According to PBEsol on HSE06 geometries, the model's 88 Si atoms bonded to four Si in the Si in a stack of HfSiO4/Si(001) stack (remark: atoms' shifts narrowly missed their lab check; one small model of the interface; the frozen core made Si's shifts 12% too large in test molecules) has an average Si 2p binding-energy shift in the initial-state approximation, referenced to the mean of the interior Si atoms of -0.04 eV, a lowest initial-state contribution to the Si 2p chemical shift from the mean peak position inside the silicon of -0.54 eV and a highest Si 2p binding energy shift in the initial-state approximation, referenced to the average inside the silicon of 0.23 eV.
According to r2SCAN + transition-state theory with a kT/h prefactor, vacant O site near the boundary between non-crystalline Al2O3 and non-crystalline SiO2 (2.6 Å into the amorphous Al2O3 from interface 1, total charge +1, reaction: H in the O vacancy → the vacancy + H on a nearby anion) (remark: one path at one site in one model; not checked against measurements) has a log10 of the ZPE-corrected forward rate constant in s⁻¹ at 125 °C of -31.5 and a log10 of the ZPE-corrected forward rate constant in s⁻¹ at 400 °C of -13.2.
According to scalar-relativistic r2SCAN, a two-atom system of uncharged Rh and Ag in free space (energetically lowest electronic state obtained) has a highest occupied one-electron energy level at an internuclear separation of 0.35 Å of -5.31 eV, a highest occupied one-electron energy level at an internuclear separation of 0.4 Å of -5.14 eV, a highest occupied one-electron energy level at an internuclear separation of 0.45 Å of -4.44 eV, a highest occupied one-electron energy level at an internuclear separation of 0.5 Å of -5.39 eV, a highest occupied one-electron energy level at an internuclear separation of 0.6 Å of -5.45 eV and a highest occupied one-electron energy level at an internuclear separation of 0.7 Å of -4.90 eV.
According to HSE06, a sulfur atom occupying an oxygen lattice site in ZnO (zero net charge) has a distance between S and its 3 nearest Zn neighbours of 2.23 Å, a stretching force constant between sulfur and each of its 3 nearest zinc atoms of 7.5 eV/Å², a d(S–Zn) for the 4th nearest Zn atom of 2.26 Å and a bond-stretching force constant k between S and its 4th closest Zn atom of 6.4 eV/Å².
According to HSE06 (partly with r2SCAN force constants) + T-matrix and Boltzmann transport, a bismuth atom occupying an aluminum lattice site in AlN (charge state +2, free-carrier scattering neglected, defect concentration 1 × 10²⁰ cm⁻³, directionally averaged) (remark: the same calculation in r2SCAN missed its lab check on dopants that give free carriers; the defect's scattering is probably a little low; from a small supercell, whose images affect the defect strongly) has a lattice contribution to the thermal conductivity at 200 K of 129 W m⁻¹ K⁻¹, a lattice contribution to the thermal conductivity at 400 K of 88.1 W m⁻¹ K⁻¹ and a lattice contribution to the thermal conductivity at 600 K of 66.4 W m⁻¹ K⁻¹.
According to HSE06 on r2SCAN geometries, Ga2O3 (C2/m) (β-gallia-type structure, axes b < c < a, β = 104°, in biaxial tension in (100), equal strains in the plane, free along its normal) (remark: not checked against measurements; in r2SCAN an instability sets in before the peak) has a theoretical biaxial strength estimated at the peak-stress strain from r2SCAN of 14.2 GPa.
At the r²SCAN level, an interstitial hydrogen atom in hafnon (HfSiO4) (at the global minimum of its migration energy profile) (remark: not checked against measurements) shows a min eig(Pij), elastic dipole tensor, q = +1, EF − E_VBM = 0 (positive for expansion) of -0.4 eV, a middle principal elastic dipole moment at charge +1, Fermi level at VBM (sign convention: positive expands the crystal) of 2.5 eV and a most positive principal value of the elastic dipole tensor for charge state +1, Fermi level pinned at the VBM (positive for an expansive defect) of 5.9 eV.
At the r²SCAN level, one impact of a neutral 14.3 eV Xe atom on bare (111) face of Pt (polar angle of incidence 45°, impact parameters of 1.30 Å and 0.93 Å with respect to two first-layer Pt atoms, surface temperature 0 K, evaluated when the force on the projectile peaks) (remark: not checked against measurements; one trajectory, not a mean) shows a potential energy relative to the slab at rest and the projectile at infinity of 5.50 eV.